We ran r2SCAN with HSE06's shift on melt-quenched amorphous Si<sub>30</sub>Te<sub>55</sub>Se<sub>15</sub> (remark: a learned potential made the glass) and found that its refractive index at 1550 nm is 2.819.
We ran r2SCAN+rVV10 on melt-quenched amorphous Ge<sub>42</sub>As<sub>15</sub>Sb<sub>12</sub>Se<sub>31</sub> (remark: a learned potential made the glass) and found that its density is 5.055 g/cm³, its Young's modulus is 37.9 GPa, its mean coordination is 3.15, its mean bond length is 2.518 Å and its formation energy is -0.0234 eV/atom.
When amorphous Nb38Zr33Ti29 oxide is calculated with DFT (r2SCAN) (remark: a learned potential made the glass), the static dielectric constant is 27.2.
We ran r2SCAN with HSE06's shift on melt-quenched amorphous Si<sub>0.67</sub>La<sub>0.28</sub>Al<sub>0.05</sub>O<sub>1.357</sub>N<sub>0.318</sub> (remark: a learned potential made the glass) and found that its refractive index at 633 nm is 1.760.
When melt-quenched amorphous Ge<sub>47</sub>Te<sub>23</sub>Se<sub>30</sub> is calculated with r2SCAN with HSE06's shift (remark: a learned potential made the glass), the refractive index at 1550 nm is 4.056.
We ran r2SCAN with HSE06's shift on melt-quenched amorphous Ge<sub>7</sub>As<sub>8</sub>Sb<sub>12</sub>S<sub>73</sub> (remark: a learned potential made the glass) and found that its refractive index at 1550 nm is 2.377.
We ran hybrid DFT (HSE06) on melt-quenched amorphous Ge<sub>18</sub>Si<sub>20</sub>Te<sub>34.1</sub>Se<sub>27.9</sub> (remark: a learned potential made the glass) and found that its theoretical gap without tail states is 1.77 eV.
We ran r2SCAN+rVV10 on melt-quenched amorphous Si<sub>71</sub>N<sub>23</sub>H<sub>6</sub> (at.%, mass density 2.285 g cm⁻³) (remark: a learned potential made the glass) and found that its Young's modulus is 124 GPa, its mean coordination is 3.71, its mean bond length is 2.140 Å, its formation energy is -0.209 eV/atom and its pressure is -3.8 GPa.
We ran r2SCAN with HSE06's shift on melt-quenched amorphous Ge<sub>16</sub>Si<sub>9</sub>As<sub>9</sub>Te<sub>66</sub> (remark: a learned potential made the glass; this method failed a lab check: Tauc gap, between like materials) and found that its theoretical Tauc gap is 0.714 eV.
We ran r2SCAN with HSE06's shift on melt-quenched amorphous (GeO<sub>2</sub>)<sub>0.3</sub>(ZnO)<sub>0.29</sub>(SnO<sub>2</sub>)<sub>0.24</sub>(SiO<sub>2</sub>)<sub>0.17</sub> (remark: a learned potential made the glass) and found that its refractive index at 633 nm is 1.826.
When melt-quenched amorphous (HfO<sub>2</sub>)<sub>0.913</sub>(Y<sub>2</sub>O<sub>3</sub>)<sub>0.049</sub>(Ta<sub>2</sub>O<sub>5</sub>)<sub>0.038</sub> is calculated with r2SCAN with HSE06's shift (remark: a learned potential made the glass), the theoretical Tauc gap is 5.18 eV and the refractive index at 633 nm is 2.081.
When melt-quenched amorphous (In<sub>2</sub>O<sub>3</sub>)<sub>0.56</sub>(Ga<sub>2</sub>O<sub>3</sub>)<sub>0.44</sub> is calculated with r2SCAN with HSE06's shift (remark: a learned potential made the glass), the refractive index at 633 nm is 2.048.
When melt-quenched amorphous Sn<sub>6</sub>Te<sub>74</sub>Se<sub>20</sub> is calculated with r2SCAN with HSE06's shift (remark: a learned potential made the glass), the refractive index at 1550 nm is 4.648.
When amorphous Zr57Mg29La14 oxide is calculated with r2SCAN+rVV10 (remark: a learned potential made the glass), the density is 5.115 g/cm³, the Young's modulus is 132 GPa, the mean coordination of the cations is 6.07, the mean bond length is 2.167 Å and the formation energy is -3.51 eV/atom.
We ran DFT (r2SCAN) on amorphous Hf41Zr39Al20 oxide (remark: a learned potential made the glass) and found that its static dielectric constant is 18.9.
When amorphous Si36Sc28Al26Ti10 oxide is calculated with hybrid DFT (HSE06) (remark: a learned potential made the glass), the theoretical gap with tail states is 4.73 eV.
We ran r2SCAN+rVV10 on melt-quenched amorphous Zr<sub>0.53</sub>Al<sub>0.47</sub>O<sub>1.513</sub>N<sub>0.168</sub> (remark: a learned potential made the glass) and found that its density is 4.627 g/cm³, its Young's modulus is 156 GPa, its mean coordination of the cations is 5.52, its mean bond length is 2.015 Å and its formation energy is -3.25 eV/atom.
We ran r2SCAN+rVV10 on amorphous Zr56Hf17La17Y10 oxide (remark: a learned potential made the glass) and found that its density is 6.321 g/cm³, its Young's modulus is 124 GPa, its mean coordination of the cations is 6.62, its mean bond length is 2.217 Å and its formation energy is -3.73 eV/atom.
We ran r2SCAN+rVV10 on melt-quenched amorphous Si<sub>83</sub>N<sub>17</sub> (at.%, mass density 2.395 g cm⁻³) (remark: a learned potential made the glass) and found that its Young's modulus is 128 GPa, its mean coordination is 3.82, its mean bond length is 2.209 Å, its formation energy is -0.0511 eV/atom and its pressure is -1.6 GPa.
When amorphous Zn39Si35P26 oxide is calculated with r2SCAN with HSE06's shift (remark: a learned potential made the glass), the theoretical Tauc gap is 5.36 eV and the refractive index at 633 nm is 1.586.
We ran DFT (r2SCAN) on melt-quenched amorphous (ZnO)<sub>0.608</sub>(In<sub>2</sub>O<sub>3</sub>)<sub>0.17</sub>(SiO<sub>2</sub>)<sub>0.222</sub> (remark: a learned potential made the glass) and found that its static dielectric constant is 13.0.
We ran DFT (r2SCAN) on amorphous La49Ti23Zr16Hf12 oxide (remark: a learned potential made the glass) and found that its static dielectric constant is 25.6.
We ran r2SCAN with HSE06's shift on melt-quenched amorphous Al–Zr–Sr–O–N (30.6 at.% Al, 6 at.% Zr, 3.6 at.% Sr, 56.2 at.% O and 3.6 at.% N) (remark: a learned potential made the glass) and found that its theoretical Tauc gap is 5.06 eV and its refractive index at 633 nm is 1.797.
When melt-quenched amorphous (SiO<sub>2</sub>)<sub>0.69</sub>(P<sub>2</sub>O<sub>5</sub>)<sub>0.119</sub>(La<sub>2</sub>O<sub>3</sub>)<sub>0.071</sub>(CaO)<sub>0.119</sub> is calculated with DFT (r2SCAN) (remark: a learned potential made the glass), the static dielectric constant is 6.77.